| Formula | Symmetry | System | Method | Volume change [%] |
|---|---|---|---|---|
| Cr2Mn3Al | P4/mmm | under 7.5 GPa pressure | DFT-r2SCAN | -2.759 |
| Ag2CuIn | P3m1 | under 12 GPa pressure | DFT-r2SCAN | -9.579 |
| Sn2Pt3S5Se5 | P3m1 | under 2 GPa pressure | r²SCAN+D3(BJ) | -5.564 |
| TiAgAl3 | P3m1 | at 5 GPa | DFT-r2SCAN | -4.639 |
| Fe4Pt6CoNi | P4/mmm | at 6 GPa | DFT-PBEsol | -2.130 |
| Ti4N3 | I4/mmm | at 7.5 GPa | DFT-r2SCAN | -2.851 |
| Sc4Pt2PdNi | R-3m | under 12 GPa pressure | DFT-r2SCAN | -7.236 |
| C10H12P2O4 | P-1 | under 0.5 GPa pressure | r²SCAN+D3(BJ) | -4.232 |
| Sc6AlN7 | I4/mmm | at 3 GPa | DFT-r2SCAN | -1.349 |
| Ti4NbCo5 | P4/mmm | under 12 GPa pressure | DFT-PBEsol | -5.093 |
| PbMgSSe | R3m | under 6 GPa pressure | DFT-r2SCAN | -7.821 |
| Ga6Al2Se5S3 | P3m1 | under 3 GPa pressure | HSE06+D3 | -8.599 |